Simulation summary

We ran HSE06 on r²SCAN+rVV10 geometries on calcium-doped ZrO2, monoclinic P21/c polymorph, 3.12% cation-site substitution, 1.56% of O sites vacant as compensation (on a (111) polar-phase template at +2% epitaxial strain, in its own energetically favored orientation, one Zr31CaO63 quasirandom configuration) (remark: not checked against measurements) and found that its highest occupied level relative to that of the polar Pca2_1 film, aligned at the anions is -0.16 eV and its ΔEC relative to the polar Pca21 film (aligned at the anions) is -0.07 eV.
When antipolar o-Hf0.5Zr0.5O2 (Pbca) (on a (001) polar-phase template at -3% epitaxial strain, in its own energetically favored orientation, one Hf16Zr16O64 quasirandom configuration) is calculated with HSE06 on r²SCAN+rVV10 geometries (remark: not checked against measurements), the highest occupied level relative to that of the polar Pca2_1 film, aligned at the anions is -0.24 eV and the ΔEC relative to the polar Pca21 film (aligned at the anions) is -0.19 eV.
We ran HSE06 on r²SCAN+rVV10 geometries on tetragonal (P42/nmc) ZrO2 with Sr on 3.12% of the cation sites and compensating vacancies on 1.56% of the O sites (clamped to the polar phase's (111) plane at +3% biaxial strain, in its own lowest orientation, one quasi-random Zr31SrO63 cell) (remark: not checked against measurements; the tetragonal cell is distorted, and is tetragonal only on average) and found that its highest occupied level relative to that of the polar Pca2_1 film, aligned at the anions is -0.01 eV and its ΔEC relative to the polar Pca21 film (aligned at the anions) is 0.21 eV.
When antipolar orthorhombic (Pbca) HfO2 with Ca on 3.12% of the cation sites and compensating vacancies on 1.56% of the O sites (clamped to the polar phase's (001) plane at -3% biaxial strain, in its own lowest orientation, one quasi-random Hf31CaO63 cell) is calculated with HSE06 on r²SCAN+rVV10 geometries (remark: not checked against measurements), the highest occupied level relative to that of the polar Pca2_1 film, aligned at the anions is -0.19 eV and the ΔEC relative to the polar Pca21 film (aligned at the anions) is 0.05 eV.
We ran HSE06 on r²SCAN+rVV10 geometries on Sc-doped orthorhombic Pbcn Hf0.5Zr0.5O2 with 6.25% of cation sites doped and charge-compensating O vacancies on 1.56% of O sites (on a (001) polar-phase template at -2% epitaxial strain, in its own energetically favored orientation, one Hf15Zr15Sc2O63 quasirandom configuration) (remark: not checked against measurements) and found that its highest occupied level relative to that of the polar Pca2_1 film, aligned at the anions is -0.41 eV and its ΔEC relative to the polar Pca21 film (aligned at the anions) is -0.09 eV.
When Ce-doped Pbcn Hf0.5Zr0.5O2 (6.25 cat.% Ce) (on a (001) polar-phase template at -3% epitaxial strain, in its own energetically favored orientation, one Hf15Zr15Ce2O64 quasirandom configuration) is calculated with HSE06 on r²SCAN+rVV10 geometries (remark: not checked against measurements), the highest occupied level relative to that of the polar Pca2_1 film, aligned at the anions is -0.30 eV and the ΔEC relative to the polar Pca21 film (aligned at the anions) is -0.24 eV.
When antipolar orthorhombic (Pbca) Hf0.5Zr0.5O2 with La on 6.25% of the cation sites and compensating vacancies on 1.56% of the O sites (clamped to the polar phase's (001) plane at -1% biaxial strain, in its own lowest orientation, one quasi-random Hf15Zr15La2O63 cell) is calculated with HSE06 on r²SCAN+rVV10 geometries (remark: not checked against measurements), the highest occupied level relative to that of the polar Pca2_1 film, aligned at the anions is -0.04 eV and the ΔEC relative to the polar Pca21 film (aligned at the anions) is 0.05 eV.
When Mg-doped, O-deficient tetragonal HfO2 (P42/nmc) with Mg on 3.12% of cation sites and compensating vacancies on 1.56% of O sites (on a (111) polar-phase template at -1% epitaxial strain, in its own energetically favored orientation, one Hf31MgO63 quasirandom configuration) is calculated with HSE06 on r²SCAN+rVV10 geometries (remark: not checked against measurements; the tetragonal cell is distorted, and is tetragonal only on average), the highest occupied level relative to that of the polar Pca2_1 film, aligned at the anions is -0.07 eV and the ΔEC relative to the polar Pca21 film (aligned at the anions) is 0.58 eV.
When antipolar orthorhombic Pbca HfO2 with an aluminum cation fraction of 6.25% and a compensating oxygen-vacancy concentration of 1.56% of O sites (on a (001) polar-phase template at 0% epitaxial strain, in its own energetically favored orientation, one Hf30Al2O63 quasirandom configuration) is calculated with HSE06 on r²SCAN+rVV10 geometries (remark: not checked against measurements), the highest occupied level relative to that of the polar Pca2_1 film, aligned at the anions is 0.07 eV and the ΔEC relative to the polar Pca21 film (aligned at the anions) is 0.02 eV.
We ran HSE06 on r²SCAN+rVV10 geometries on polar orthorhombic (Pca21) ZrO2 with Ba on 3.12% of the cation sites and compensating vacancies on 1.56% of the O sites (on a (111) polar-phase template at 0% epitaxial strain, in its own energetically favored orientation, one Zr31BaO63 quasirandom configuration) (remark: not checked against measurements) and found that its highest occupied level relative to that of the polar Pca2_1 film, aligned at the anions is 0.00 eV and its ΔEC relative to the polar Pca21 film (aligned at the anions) is 0.00 eV.
When antipolar orthorhombic (Pbca) Hf0.5Zr0.5O2 with Ga on 6.25% of the cation sites and compensating vacancies on 1.56% of the O sites (clamped to the polar phase's (111) plane at -1% biaxial strain, in its own lowest orientation, one quasi-random Hf15Zr15Ga2O63 cell) is calculated with HSE06 on r²SCAN+rVV10 geometries (remark: not checked against measurements), the highest occupied level relative to that of the polar Pca2_1 film, aligned at the anions is 0.02 eV and the ΔEC relative to the polar Pca21 film (aligned at the anions) is -0.04 eV.
We ran HSE06 on r²SCAN+rVV10 geometries on antipolar orthorhombic Pbca Hf0.5Zr0.5O2 with an aluminum cation fraction of 6.25% and a compensating oxygen-vacancy concentration of 1.56% of O sites (on a (111) polar-phase template at +1% epitaxial strain, in its own energetically favored orientation, one Hf15Zr15Al2O63 quasirandom configuration) (remark: not checked against measurements) and found that its highest occupied level relative to that of the polar Pca2_1 film, aligned at the anions is -0.01 eV and its ΔEC relative to the polar Pca21 film (aligned at the anions) is 0.27 eV.